Within r²SCAN, Li3Mg2RuO6 [C2/m, No. 12] is found to have a shortest Ru–O bond length of 1.96 Å, a shortest Mg–O bond length of 2.07 Å and a shortest Li–O bond length of 2.09 Å.
Within r²SCAN, Na2CeAg2S4 [C2/m, No. 12] is found to have a shortest Ag–S bond length of 2.49 Å, a shortest Ce–S bond length of 2.76 Å and a shortest Na–S bond length of 2.87 Å.
Within r²SCAN, Cm2Ni2Cu [Immm, No. 71] is found to have a shortest Ni–Cu bond length of 2.49 Å and a nearest-neighbour distance d(Cm–Ni) of 2.83 Å.
La2Br5 [P2_1/m, No. 11] was studied in r2SCAN+rVV10, where its shortest La–Br bond length equals 3.02 Å.
C24H20N2O12 [P-1, No. 2] was studied in r2SCAN+rVV10, where its shortest H–O bond length equals 1.00 Å, its shortest H–N bond length equals 1.04 Å, its shortest C–H bond length equals 1.08 Å, its shortest C–O bond length equals 1.22 Å and its C–C nearest-neighbor distance equals 1.39 Å.
Within r²SCAN, Y2VMoSi2C [Cm, No. 8] is found to have a shortest V–C bond length of 1.94 Å, a shortest Mo–C bond length of 2.04 Å, a Si–Si nearest-neighbor distance of 2.48 Å and a shortest Y–C bond length of 2.58 Å.
Fe7Al [I4/mmm, No. 139] was studied in r²SCAN, where its Fe–Fe nearest-neighbor distance equals 2.45 Å and its shortest Fe–Al bond length equals 2.51 Å.
Within r²SCAN, Y3NiIn3Ge2 [P-62m, No. 189] is found to have a shortest Ni–In bond length of 2.73 Å, a shortest In–Ge bond length of 2.84 Å and a shortest Y–Ni bond length of 2.93 Å.
thallium(I) selenate (Tl2SeO4) [P2_12_12_1, No. 19] was studied in r²SCAN, where its shortest Se–O bond length equals 1.65 Å and its shortest Tl–O bond length equals 2.68 Å.
Within r2SCAN+rVV10, ordered Cs0.25Li0.75At [Pm, No. 6] is found to have a shortest Li–At bond length of 2.81 Å and a shortest Cs–At bond length of 3.91 Å.
Within r2SCAN+U, K2Mn2CrO6 [C2, No. 5] is found to have a shortest Mn–O bond length of 1.88 Å, a shortest Cr–O bond length of 1.98 Å and a shortest K–O bond length of 2.60 Å.
Within r²SCAN, NaPdIO6 [P-31c, No. 163] is found to have a shortest I–O bond length of 1.90 Å, a shortest Pd–O bond length of 2.00 Å and a shortest Na–O bond length of 2.40 Å.